[HSE06 on r2SCAN geometries] amorphous indium gallium zinc oxide with an atomic ratio of In:Ga:Zn = 10:1:1, In atom (bonded to 6 O at 2.10 to 2.36 Å), defect-free, quenched sample 6 (remark: such values missed their lab check, which had only other elements; a learned potential made the glass): C_Q (e²qQ/h) of ¹¹⁵In = 178 MHz
[LAK on r2SCAN geometries] amorphous indium gallium zinc oxide with an atomic ratio of In:Ga:Zn = 3:1:1, In atom (bonded to 6 O; 3.72 Å from the defect) at an O vacancy holding one H (charge +1; as H on metal; the missing O was bonded to 4 In; nearest metals In at 2.1 Å, In at 2.3 Å, In at 2.3 Å, In at 2.5 Å and In at 3.1 Å) (remark: such values missed their lab check, which had only other elements; a learned potential made the glass): C_Q (e²qQ/h) of ¹¹⁵In = -132 MHz
[HSE06 on r2SCAN geometries] amorphous indium gallium zinc oxide with an atomic ratio of In:Ga:Zn = 5:1:6, In atom (bonded to 5 O; 3.09 Å from the defect) at interstitial H (charge +1; as a hydroxyl; nearest metals Ga at 2.4 Å, In at 2.6 Å, Zn at 2.9 Å, In at 3.1 Å and In at 3.2 Å) (remark: such values missed their lab check, which had only other elements; a learned potential made the glass): C_Q (e²qQ/h) of ¹¹⁵In = 222 MHz
[r2SCAN meta-GGA] low-density a-InGaZnO4 (ρ = 5.53 g/cm³), In atom (bonded to 6 O; 3.68 Å from the defect) at an O vacancy holding two H (charge 0; as two H on metals; the missing O was bonded to 3 In and 1 Ga; nearest metals Ga at 1.9 Å, In at 2.3 Å, In at 2.4 Å, In at 2.8 Å and Zn at 3.3 Å) (remark: such values missed their lab check, which had only other elements; a learned potential made the glass; includes a lasting rearrangement of the glass): C_Q (e²qQ/h) of ¹¹⁵In = -202 MHz, EFG asymmetry parameter η = 0.54
[HSE06 on r2SCAN geometries] amorphous In-Zn oxide (In:Zn = 5:1), In atom (bonded to 6 O; 3.64 Å from the defect) at an O vacancy holding one H (charge -1; as H on metal; the missing O was bonded to 3 In; nearest metals In at 1.7 Å, In at 1.9 Å, In at 2.3 Å, Zn at 3.0 Å and In at 3.8 Å) (remark: such values missed their lab check, which had only other elements; a learned potential made the glass; it may ionize in a larger cell; metals trap two of the electrons, and in HSE06 such forms are almost never as stable as charge +1): C_Q (e²qQ/h) of ¹¹⁵In = 131 MHz
[LAK on r2SCAN geometries] amorphous In-Ga-O with In:Ga = 1:1, In atom (with a share of the trapped electrons; neighbours O at 2.15, 2.15, 2.16 and 2.32 Å; nearest metal Ga at 2.96 Å; 1.74 Å from the defect) at an O vacancy (charge 0; the missing O was bonded to 3 In and 1 Ga; nearest metals In at 1.7 Å, Ga at 1.8 Å, In at 2.2 Å, In at 2.6 Å and Ga at 3.0 Å) (remark: such values missed their lab check, which had only other elements; a learned potential made the glass): C_Q (e²qQ/h) of ¹¹⁵In = 153 MHz, EFG asymmetry parameter η = 0.54
[HSE06 on r2SCAN geometries] amorphous In-Ga-O with In:Ga = 3:1, In atom (bonded to 5 O; to 6 O without the defect; 2.47 Å from the defect) at an O vacancy (charge 0; the missing O was bonded to 4 In; nearest metals In at 1.5 Å, In at 2.2 Å, In at 2.2 Å, In at 2.5 Å and In at 3.7 Å) (remark: such values missed their lab check, which had only other elements; a learned potential made the glass): C_Q (e²qQ/h) of ¹¹⁵In = 289 MHz
[r2SCAN meta-GGA] amorphous In-Ga-Zn oxide (In:Ga:Zn = 2:3:1), In atom (bonded to 5 O; 2.50 Å from the defect) at an O vacancy with one H 6.0 Å away (charge -1; as H on metal; the missing O was bonded to 1 In and 2 Ga; the metals nearest to the vacant site are In at 2.0 Å, Zn at 2.3 Å, Ga at 2.5 Å, Ga at 3.0 Å and In at 3.1 Å) (remark: such values missed their lab check, which had only other elements; a learned potential made the glass; it may ionize in a larger cell; metals trap two of the electrons, and in HSE06 such forms are almost never as stable as charge +1): C_Q (e²qQ/h) of ¹¹⁵In = 142 MHz, EFG asymmetry parameter η = 0.89
[HSE06 on r2SCAN geometries] amorphous In-Zn-O with In:Zn = 1:2, In atom (with a share of the trapped electrons; neighbours O at 2.13, 2.18, 2.26 and 2.29 Å; nearest metal In at 3.02 Å; 2.2 Å from the defect) at an O vacancy holding one H (charge -1; as H on metal; the missing O was bonded to 3 In and 1 Zn; nearest metals In at 2.2 Å, In at 2.2 Å, Zn at 2.3 Å, In at 2.3 Å and In at 3.1 Å) (remark: such values missed their lab check, which had only other elements; a learned potential made the glass; it may ionize in a larger cell; metals trap two of the electrons, and in HSE06 such forms are almost never as stable as charge +1): C_Q (e²qQ/h) of ¹¹⁵In = -170 MHz, EFG asymmetry parameter η = 0.62
[r2SCAN meta-GGA] amorphous In-Ga-O with In:Ga = 2:1, In atom (bonded to 6 O; to 5 O without the defect; 3.28 Å from the defect) at interstitial H (charge -1; as a hydroxyl; nearest metals Ga at 2.5 Å, In at 2.5 Å, In at 2.9 Å, In at 2.9 Å and Ga at 2.9 Å) (remark: such values missed their lab check, which had only other elements; a learned potential made the glass; metals trap two of the electrons, and in HSE06 such forms are almost never as stable as charge +1; includes a lasting rearrangement of the glass): C_Q (e²qQ/h) of ¹¹⁵In = -335 MHz, EFG asymmetry parameter η = 0.54
[HSE06 on r2SCAN geometries] amorphous indium gallium zinc oxide with an atomic ratio of In:Ga:Zn = 3:1:2, In atom (bonded to 6 O; 3.93 Å from the defect) (the higher in coupling of 2 such) at an O vacancy with one H 2.8 Å away (charge -1; as H on metal; the missing O was bonded to 2 In, 1 Ga and 1 Zn; the metals nearest to the vacant site are In at 1.5 Å, In at 2.1 Å, Zn at 2.2 Å, Ga at 2.2 Å and Ga at 3.4 Å) (remark: such values missed their lab check, which had only other elements; a learned potential made the glass; metals trap two of the electrons, and in HSE06 such forms are almost never as stable as charge +1): C_Q (e²qQ/h) of ¹¹⁵In = 411 MHz
[r2SCAN meta-GGA] amorphous In2O3, In atom (bonded to 6 O at 2.13 to 2.38 Å), defect-free, quenched sample 5 (remark: such values missed their lab check, which had only other elements; a learned potential made the glass): C_Q (e²qQ/h) of ¹¹⁵In = 167 MHz, EFG asymmetry parameter η = 0.21